| Compound | Space group | System | Method | Remark | Result | experiment |
|---|---|---|---|---|---|---|
| ferroelectric LiTaO3 | R3c | - | PET-OMAD-S (machine-learned potential) | - | shear modulus (Hill average) 89.33 GPa; Young's modulus (Hill average) 217.4 GPa; elastic constant C11 229.5 GPa; elastic constant C12 51.26 GPa; elastic constant C13 83.38 GPa; elastic constant C33 266.6 GPa | shear modulus 92.02 GPa (trigonal, 298 K, Hill average of single-crystal elastic constants), Young's modulus 200 GPa (approximate value), C11 233 GPa (298 K), C12 47 GPa (single crystal, 298 K), C13 80 GPa (trigonal, single crystal, 293 K, ultrasonic), C33 271 GPa (single crystal) |
| CdHg5Te6 (cadmium mercury telluride) | P31m | - | Stillinger-Weber (force field) | - | shear modulus (Hill average) 15.28 GPa; Young's modulus (Hill average) 40.91 GPa; highest zone-centre vibration of the computed cell 186.7 cm⁻¹; energy of mixing from CdTe and HgTe in the P63mc structure 0.007 meV/atom; Poisson's ratio (Hill average) 0.339; longitudinal speed of sound in a polycrystal 2.852 km/s | - |
| Pd2RhAl3 | P-3m1 | - | PET-OMAD-S (machine-learned potential) | - | shear modulus (Hill average) 35.26 GPa; Young's modulus (Hill average) 98.85 GPa; highest zone-centre vibration of the computed cell 293.7 cm⁻¹; energy of mixing from RhAl and PdAl in the Pm-3m structure 27.67 meV/atom; Poisson's ratio (Hill average) 0.402; longitudinal speed of sound in a polycrystal 5.181 km/s | - |
| ordered Zr0.75Hf0.25N | Pmm2 | - | SevenNet-0 (machine-learned potential) | - | shear modulus (Hill average) 103.9 GPa; Young's modulus (Hill average) 273.9 GPa; Poisson's ratio (Hill average) 0.318; longitudinal speed of sound in a polycrystal 6.691 km/s; transverse speed of sound in a polycrystal 3.458 km/s; elastic Debye temperature 501.5 K | - |
| intermetallic MgZn8 | I4/mmm | - | PET-OMat-S (machine-learned potential) | - | shear modulus (Hill average) 8.56 GPa; Young's modulus (Hill average) 24.61 GPa; elastic constant C11 73.45 GPa; elastic constant C12 66.64 GPa; elastic constant C13 53.80 GPa; elastic constant C33 90.66 GPa | - |
| TlMgScCl6 (thallium magnesium scandium chloride) | P312 | - | vdW-DF2 | - | shear modulus (Hill average) 8.56 GPa; Young's modulus (Hill average) 22.55 GPa; elastic constant C11 46.15 GPa; elastic constant C12 21.90 GPa; elastic constant C13 15.79 GPa | - |
| intermetallic Ti3Au2Ga | P4/mmm | - | PET-OMAD-S (machine-learned potential) | - | shear modulus (Hill average) 46.46 GPa; Young's modulus (Hill average) 125.1 GPa; elastic constant C11 152.3 GPa; elastic constant C12 113.4 GPa; elastic constant C13 127.5 GPa; elastic constant C33 200.8 GPa | - |
| intermetallic Mo2Rh3Ag3 | Amm2 | - | MACE-MPA-0 (machine-learned potential) | - | shear modulus (Hill average) 45.51 GPa; Young's modulus (Hill average) 122.8 GPa; Poisson's ratio (Hill average) 0.350; longitudinal speed of sound in a polycrystal 4.274 km/s; transverse speed of sound in a polycrystal 2.055 km/s; elastic Debye temperature 273.7 K | - |
| ScBiV2O8 (scandium bismuth vanadium oxide) | I-4m2 | - | PET-OMat-S (machine-learned potential) | - | shear modulus (Hill average) 42.21 GPa; Young's modulus (Hill average) 113.9 GPa; highest zone-centre vibration of the computed cell 878.8 cm⁻¹; energy of mixing from BiVO4 and ScVO4 in the I41/amd structure 30.32 meV/atom; Poisson's ratio (Hill average) 0.349; longitudinal speed of sound in a polycrystal 6.072 km/s | - |
| intermetallic Ta3Zn | Pm-3n | - | PET-OMat-S (machine-learned potential) | - | shear modulus (Hill average) 49.20 GPa; Young's modulus (Hill average) 133.5 GPa; elastic constant C11 298.7 GPa; elastic constant C12 83.03 GPa; elastic constant C44 27.28 GPa; Poisson's ratio (Hill average) 0.356 | - |
| intermetallic Nb6WAl | Pm-3 | - | PET-MAD-S 1.6 (machine-learned potential) | - | shear modulus (Hill average) 42.15 GPa; Young's modulus (Hill average) 115.4 GPa; elastic constant C11 191.9 GPa; elastic constant C12 123.9 GPa; elastic constant C44 48.68 GPa; Poisson's ratio (Hill average) 0.369 | - |
| intermetallic LiZrCu4 | F-43m | - | PET-OMat-S (machine-learned potential) | - | shear modulus (Hill average) 47.80 GPa; Young's modulus (Hill average) 124.8 GPa; elastic constant C11 157.7 GPa; elastic constant C12 81.30 GPa; elastic constant C44 55.51 GPa; Poisson's ratio (Hill average) 0.305 | - |
| intermetallic ZrTiPd | I4mm | - | EAM (force field) | doubtful: it relaxed to a cell whose proportions differ from the given one's by over 8% | shear modulus (Hill average) 26.43 GPa; Young's modulus (Hill average) 74.65 GPa; elastic constant C11 147.6 GPa; elastic constant C12 140.9 GPa; elastic constant C13 137.3 GPa; elastic constant C33 148.1 GPa | - |
| CdPbN2 (cadmium lead nitride) | I-42d | - | PET-MAD-S 1.6 (machine-learned potential) | - | shear modulus (Hill average) 36.77 GPa; Young's modulus (Hill average) 98.61 GPa; elastic constant C11 127.5 GPa; elastic constant C12 90.83 GPa; elastic constant C13 91.70 GPa; elastic constant C33 126.9 GPa | - |
| Rh2Ga2Ge | P-3m1 | - | SevenNet-0 (machine-learned potential) | - | shear modulus (Hill average) 15.63 GPa; Young's modulus (Hill average) 45.35 GPa; elastic constant C11 170.5 GPa; elastic constant C12 139.9 GPa; elastic constant C13 141.7 GPa; elastic constant C33 188.1 GPa | - |
| Al3NP2 | P3m1 | - | PET-MAD-S 1.6+D3(BJ) (machine-learned potential) | - | shear modulus (Hill average) 56.33 GPa; Young's modulus (Hill average) 142.3 GPa; elastic constant C11 163.4 GPa; elastic constant C12 53.58 GPa; elastic constant C13 59.27 GPa; elastic constant C33 249.2 GPa | - |
| intermetallic Mg2ZrRh4In | P4/mmm | - | PET-OMat-S (machine-learned potential) | - | shear modulus (Hill average) 64.53 GPa; Young's modulus (Hill average) 167.8 GPa; elastic constant C11 229.6 GPa; elastic constant C12 86.02 GPa; elastic constant C13 104.0 GPa; elastic constant C33 210.3 GPa | - |
| YPt3B (yttrium platinum boride) | P4mm | - | PET-OMAD-S (machine-learned potential) | - | shear modulus (Hill average) 58.99 GPa; Young's modulus (Hill average) 160.3 GPa; elastic constant C11 254.4 GPa; elastic constant C12 159.0 GPa; elastic constant C13 155.2 GPa; elastic constant C33 261.3 GPa | - |
| gamma-CuI | F-43m | at 2 GPa | LDA | - | shear modulus (Hill average) 17.94 GPa; Young's modulus (Hill average) 49.37 GPa; elastic constant C11 79.57 GPa; elastic constant C12 59.55 GPa; elastic constant C44 26.51 GPa | CuI (sphalerite, F-43m) at ambient pressure: C11 45.1 GPa, C12 30.7 GPa, C44 18.2 GPa |
| ScPOTeSe2 | P1 | - | SevenNet-l3i5 (machine-learned potential) | - | shear modulus (Hill average) 6.60 GPa; Young's modulus (Hill average) 17.86 GPa; Poisson's ratio (Hill average) 0.353; longitudinal speed of sound in a polycrystal 2.777 km/s; transverse speed of sound in a polycrystal 1.322 km/s; elastic Debye temperature 146.4 K | - |
| TaTiSi2P2 | P4mm | - | PET-OMAD-S (machine-learned potential) | - | shear modulus (Hill average) 108.0 GPa; Young's modulus (Hill average) 263.6 GPa; elastic constant C11 278.2 GPa; elastic constant C12 107.5 GPa; elastic constant C13 78.63 GPa; elastic constant C33 329.4 GPa | - |
| intermetallic Zn3Cu | Pmmm | - | PET-OMAD-S (machine-learned potential) | - | shear modulus (Hill average) 39.71 GPa; Young's modulus (Hill average) 105.3 GPa; Poisson's ratio (Hill average) 0.326; longitudinal speed of sound in a polycrystal 4.309 km/s; transverse speed of sound in a polycrystal 2.190 km/s; elastic Debye temperature 310.6 K | - |
| Mg2Zn5Se7 (magnesium zinc selenide) | R3m | - | PET-OMat-S (machine-learned potential) | - | shear modulus (Hill average) 22.88 GPa; Young's modulus (Hill average) 59.85 GPa; elastic constant C11 84.89 GPa; elastic constant C12 38.93 GPa; elastic constant C13 30.31 GPa; elastic constant C33 98.89 GPa | - |
| VNbC2 (vanadium niobium carbide) | I41/amd | - | PET-OMat-S (machine-learned potential) | - | shear modulus (Hill average) 171.4 GPa; Young's modulus (Hill average) 428.7 GPa; elastic constant C11 565.0 GPa; elastic constant C12 145.9 GPa; elastic constant C13 142.1 GPa; elastic constant C33 586.9 GPa | - |
| NiCu2Al3 | P-3m1 | - | PET-OMat-S (machine-learned potential) | - | shear modulus (Hill average) 44.63 GPa; Young's modulus (Hill average) 120.5 GPa; elastic constant C11 226.8 GPa; elastic constant C12 101.1 GPa; elastic constant C13 72.35 GPa; elastic constant C33 253.4 GPa | - |
| CaB2C2 | Pnnm | - | MACE-MPA-0 (machine-learned potential) | - | shear modulus (Hill average) 90.43 GPa; Young's modulus (Hill average) 217.8 GPa; Poisson's ratio (Hill average) 0.204; longitudinal speed of sound in a polycrystal 9.739 km/s; transverse speed of sound in a polycrystal 5.939 km/s; elastic Debye temperature 875.4 K | - |
| RbTlI2 (rubidium thallium iodide) | R3m | - | PET-MAD-S 1.6 (machine-learned potential) | - | shear modulus (Hill average) 5.08 GPa; Young's modulus (Hill average) 13.36 GPa; elastic constant C11 15.62 GPa; elastic constant C12 8.95 GPa; elastic constant C13 10.05 GPa; elastic constant C33 21.49 GPa | - |
| CaHfCu2 | P4/mmm | - | PET-OMat-S (machine-learned potential) | - | shear modulus (Hill average) 31.74 GPa; Young's modulus (Hill average) 82.11 GPa; elastic constant C11 99.20 GPa; elastic constant C12 56.51 GPa; elastic constant C13 40.85 GPa; elastic constant C33 122.1 GPa | - |
| BaPdNiSi (barium palladium nickel silicide) | R3m | - | MACE-MPA-0 (machine-learned potential) | - | shear modulus (Hill average) 24.78 GPa; Young's modulus (Hill average) 65.96 GPa; elastic constant C11 121.9 GPa; elastic constant C12 61.21 GPa; elastic constant C13 30.52 GPa; elastic constant C33 105.5 GPa | - |
| ordered BeSn0.5Ge0.5P2 | I-4 | - | PET-OMAD-S (machine-learned potential) | - | shear modulus (Hill average) 50.02 GPa; Young's modulus (Hill average) 124.1 GPa; elastic constant C11 127.1 GPa; elastic constant C12 55.78 GPa; elastic constant C13 55.67 GPa; elastic constant C33 128.6 GPa | - |
| WTiSi3C5 | P3m1 | - | SevenNet-l3i5 (machine-learned potential) | - | shear modulus (Hill average) 64.08 GPa; Young's modulus (Hill average) 173.3 GPa; elastic constant C11 311.6 GPa; elastic constant C12 138.2 GPa; elastic constant C13 121.6 GPa; elastic constant C33 381.1 GPa | - |
| ordered Cs0.5Rb0.5CaP | P4mm | - | PET-OMat-S (machine-learned potential) | - | shear modulus (Hill average) 10.74 GPa; Young's modulus (Hill average) 27.73 GPa; elastic constant C11 45.49 GPa; elastic constant C12 8.66 GPa; elastic constant C13 14.36 GPa; elastic constant C33 33.33 GPa | - |